wurtzite AlN (P63mc), Ca on Al's site next to S on N's site, charge +1, spin 1/2, about Cs symmetry, nucleus: N with 3 Al at 1.83 to 1.85 Å and 1 Ca at 2.16 Å, 3.78 Å from the atom with the most spin, mean of 2 alike by r²SCAN on HSE06 geometries (remark: in a test radical the isotropic part was over 25% off the all-electron value) => a$_{iso}$(¹⁴N) 2.03 MHz, axial part b of the ¹⁴N hyperfine interaction (A∥ = a$_{iso}$ + 2b) 2.23 MHz
hexagonal BN, N$_{\mathrm{B}}$-H$_{\mathrm{i}}$ complex, at the measured lattice, charge 0, spin 1/2, about Cs symmetry, nucleus: N with 1 N at 1.40 Å and 2 B at 1.44 to 1.48 Å, 1.4 Å from the atom with the most spin, mean of 2 alike by HSE06 hybrid DFT => a$_{iso}$(¹⁴N) -1.56 MHz, axial part b of the ¹⁴N hyperfine interaction (A∥ = a$_{iso}$ + 2b) 3.71 MHz, e²Qq/h (¹⁴N) 3.73 MHz, nuclear quadrupole coupling asymmetry η 0.41, Voronoi spin population of the atom 0.064 electrons, net p-electron spin within the atom's projector augmented-wave sphere 0.029 electrons
monoclinic ZrO$_2$, N$_{\mathrm{O}}$-N$_{\mathrm{O}}$ complex, charge -1, spin 1/2, on the O site with 4 Zr at a mean 2.21 Å and the O site with 4 Zr at a mean 2.21 Å, about Ci symmetry, nucleus: N with 4 Zr at 2.12 to 2.27 Å, part of the defect and with the most spin, mean of 2 alike by r²SCAN on HSE06 geometries (remark: this charge is never the stable one; in a test radical the isotropic part was over 25% off the all-electron value) => a$_{iso}$(¹⁴N) 26.7 MHz, axial part b of the ¹⁴N hyperfine interaction (A∥ = a$_{iso}$ + 2b) 20.1 MHz
beta-Si$_3$N$_4$, Ag$_{\mathrm{Si}}$, charge -2, spin 1/2, about Cs symmetry, nucleus: N with 2 Si at 1.65 Å and 1 Ag at 2.05 Å, 2.05 Å from the atom with the most spin by HSE06 hybrid DFT => a$_{iso}$(¹⁴N) 19.9 MHz, axial part b of the ¹⁴N hyperfine interaction (A∥ = a$_{iso}$ + 2b) 4.83 MHz, e²Qq/h (¹⁴N) -1.93 MHz, nuclear quadrupole coupling asymmetry η 0.00, Voronoi spin population of the atom 0.096 electrons, s-orbital spin population in the atom's PAW sphere 0.008 electrons
HfZrO$_4$ (Pc, No. 7), N$_{\mathrm{O}}$-N$_{\mathrm{O}}$ complex, polar orthorhombic phase, Hf and Zr in alternate (001) planes, charge +1, spin 1/2, on the O site with 1 Hf and 2 Zr at a mean 2.11 Å and the O site with 1 Hf and 2 Zr at a mean 2.11 Å, about C1 symmetry, nucleus: N with 1 N at 1.36 Å, 1 Zr at 2.06 Å and 1 Hf at 2.16 Å, part of the defect and with the most spin by DD-PBE0 on HSE06 geometries => a$_{iso}$(¹⁴N) 17.8 MHz, axial part b of the ¹⁴N hyperfine interaction (A∥ = a$_{iso}$ + 2b) 27.3 MHz, e²Qq/h (¹⁴N) -4.32 MHz, Voronoi spin population of the atom 0.543 electrons
Si2N2O (Cmc21), N on O's site next to N on O's site, charge +1, spin 1/2, about Cs symmetry, nucleus: N with 1 N at 1.37 Å and 2 Si at 1.84 Å, part of the defect and with the most spin by PBEsol on HSE06 geometries => a$_{iso}$(¹⁴N) 12.3 MHz, axial part b of the ¹⁴N hyperfine interaction (A∥ = a$_{iso}$ + 2b) 24.1 MHz, e²Qq/h (¹⁴N) 3.58 MHz, Voronoi spin population of the atom 0.463 electrons
wurtzite GaN (P6$_3$mc, No. 186), Mg$_{\mathrm{Ga}}$-Zn$_{\mathrm{Ga}}$ complex, charge 0, spin 1, about Cs symmetry, nucleus: N with 2 Ga at 1.92 Å, 1 Zn at 2.08 Å and 1 Mg at 2.09 Å, with the most spin by HSE06 hybrid DFT (remark: probably depends on the cell's size) => a$_{iso}$(¹⁴N) 9.82 MHz, axial part b of the ¹⁴N hyperfine interaction (A∥ = a$_{iso}$ + 2b) 14.6 MHz, e²Qq/h (¹⁴N) 4.28 MHz, nuclear quadrupole coupling asymmetry η 0.47, Voronoi spin population of the atom 0.648 electrons, s-orbital spin population in the atom's PAW sphere 0.016 electrons